Calculated properties

GaVMo3S8 [#160] by r²SCAN → V/N 17.9 A^3/atom
GdSbAt6 [#5] by r²SCAN+rVV10 → V/N 45.2 A^3/atom
AgSnCl6 [#12] by r²SCAN+rVV10 → V/N 25.3 A^3/atom
Ra2MgUO6 [#225] by r²SCAN → V/N 15.4 A^3/atom